First-principles data

According to PBEsol, the band of the C-H stretch of CH bonded to C and Si (2 modes per cell) at the reacting site after the step C2H2(g) → C2H2* (at the two atoms of one dimer (bare Si and bare Si)) on otherwise H-terminated Si(001)-2×1 (lateral cell size 2.4 nm²) (remark: the product may have lower forms) has a mean length of the stretching bonds of 1.100 Å.
At the r²SCAN+rVV10 level, the band of the Hf-O stretch of OH bonded to Hf (mixed with the Zr-O stretch of O bonded to Hf and Zr; one mode per cell) at the reacting site after the step Hf-O-H* + ZrCl4 → Hf-O-ZrCl3* + HCl (earlier: HfCl4 binds at O-H and loses Cl as HCl, then H2O replaces the grafted group's Cl with OH, releasing HCl (three times)) on hydroxylated α-cristobalite SiO₂(101) (single silanols, 4.9 OH/nm²) (lateral cell size 1.6 nm²) (remark: the product may have lower forms) shows a mean length of the stretching bonds of 1.958 Å, a Cartesian force constant between the bond's two atoms (along the bond) of 20.3 eV/Å² and a share of the named motion in the band of 52 %.
At the PBEsol level, the band of the N-H stretch of NH bonded to Mo and N (mixed with the antisymmetric N-H stretch of hydrogen-bonded NH2 bonded to N; one mode per cell) at the reacting site after the step N-MoF5* + N2H4 → N-MoF4(NHNH2)* + HF (earlier: MoF6 binds at N-H and loses F as HF; one surface proton had also moved) on β-Si₃N₄(0001) with 6.0 NH₂/nm² and 6.0 NH/nm² (lateral cell size 1.5 nm²) (remark: the product may have lower forms) shows a mean length of the stretching bonds of 1.023 Å.
At the rev-vdW-DF2 level, the band of the O-H stretch of weakly hydrogen-bonded OH bonded to two Hf (one mode per cell) at the reacting site after the step O-H* + HfI4 → O-HfI3* + HI on HfO₂(1̄11) (monoclinic, hydroxylated, terminal OH 2.3/nm², bridging OH 2.3/nm²) (lateral cell size 1.3 nm²) (remark: the product may have lower forms) shows a mean length of the stretching bonds of 0.984 Å.